Computed values

When the (111) surface of YMn₂GeC [Cmcm] is calculated with DFT (r2SCAN), the surface energy is 1.62 J/m2.

We ran r2SCAN+rVV10 on the (121̄) surface of HgN₃ [P2₁/c] and found that its surface energy is 0.30 J/m2.

We ran DFT (r2SCAN) on the (101) surface of marcasite-type RuAs2 [Pnnm] and found that its surface energy is 1.39 J/m2.

We ran DFT (r2SCAN) on the (213̄1) surface of YCo₃Ni₂ [P6/mmm] and found that its surface energy is 2.09 J/m2.

When the (201̄) surface of Cu₂ZnGeTeS₃ [Cm] is calculated with r2SCAN+rVV10 (remark: may be polar), the surface energy is 0.61 J/m2.

We ran DFT (r2SCAN) on the (331) surface of MgCu4In [F-43m] and found that its surface energy is 1.43 J/m2.

When the (103) surface of Ag₂MgGeSe₄ [I4̄] is calculated with r2SCAN+rVV10 (remark: perhaps lowered by a distortion), the surface energy is 0.58 J/m2.

We ran DFT (r2SCAN) on the (110) surface of LaGa₂Al₂ [I4/mmm] and found that its surface energy is 0.87 J/m2.

When the (221) surface of Nb3Au [Pm-3n] is calculated with r2SCAN+rVV10, the surface energy is 2.69 J/m2.

We ran DFT (r2SCAN) on the (100) surface of stishovite (SiO₂) [P4₂/mnm] and found that its surface energy is 1.34 J/m2. Experimentally, SiO2 (phase not stated) has a mean surface energy of 0.287 J/m².

We ran DFT (r2SCAN) on the (001) surface of Sc₇In₈HfSe₁₆ [C2/m] and found that its surface energy is 0.09 J/m2.

We ran DFT (r2SCAN) on the (104̄) surface of KLaSiSe₄ [P2₁] and found that its surface energy is 0.24 J/m2.

We ran DFT (r2SCAN) on the (111) surface of cubic perovskite YRh₃B and found that its surface energy is 2.22 J/m2.

We ran DFT (r2SCAN) on the (100) surface of Ni₇Ge₄ [Cmcm] (spin-restricted) and found that its surface energy is 1.50 J/m2.

We ran DFT (r2SCAN) on the (001) surface of Sr₃In₂O₆ [I4/mmm] and found that its surface energy is 0.91 J/m2.

We ran DFT (r2SCAN) on the (101̄1) surface of Ca₄RuO₆ [R3̄c] and found that its surface energy is 1.25 J/m2.

We ran DFT (r2SCAN) on the (111) surface of Sc2AlSi [Amm2] and found that its surface energy is 1.32 J/m2.

When the (001) surface of Ca2HgZn2Se5 [I-4m2] is calculated with r2SCAN+rVV10, the surface energy is 0.33 J/m2.

When the (101) surface of HfAl [Pnma] is calculated with DFT (r2SCAN), the surface energy is 1.93 J/m2.

We ran r2SCAN+rVV10 on the (010) surface of Sc₄Sb₃Se [Cmmm] and found that its surface energy is 0.72 J/m2.

We ran DFT (r2SCAN) on the (101̄1) surface of dhcp La and found that its surface energy is 0.79 J/m2.

When the (210) surface of ordered Ba₀.₂₅Sr₀.₇₅O [Pm3̄m] is calculated with DFT (r2SCAN), the surface energy is 0.80 J/m2.

When the (100) surface of AlHf6N3 [P21/m] is calculated with DFT (r2SCAN), the surface energy is 1.81 J/m2.

We ran DFT (r2SCAN) on the (111̄) surface of CdAu₄Ge₂S₇ [Cc] (remark: may be polar) and found that its surface energy is 0.20 J/m2.

When the (110) surface of Mg₄TiN₄ [Cmcm] is calculated with DFT (r2SCAN), the surface energy is 1.36 J/m2.

We ran DFT (r2SCAN) on the (110) surface of B20 RhGe and found that its surface energy is 1.21 J/m2.

When the (0001) surface of CaGaSn [P6₃/mmc] is calculated with DFT (r2SCAN), the surface energy is 0.76 J/m2.

When the (202̄1) surface of CaNi₆Si₄ [P6̄m2] (spin-restricted) is calculated with DFT (r2SCAN), the surface energy is 1.53 J/m2.

When the (011) surface of NiPd3Si4 [P21/m] (no spin) is calculated with DFT (r2SCAN), the surface energy is 1.44 J/m2.

When the (101) surface of La₂₇Ir₁₇Ga [P1] is calculated with DFT (r2SCAN), the surface energy is 0.77 J/m2.

When the (201̄) surface of La₃Pt₈Ga₃ [C2/m] is calculated with r2SCAN+rVV10, the surface energy is 1.40 J/m2.

When the (021) surface of Cu2CdSnTe3Se [Cm] is calculated with r2SCAN+rVV10 (remark: may be polar), the surface energy is 0.48 J/m2.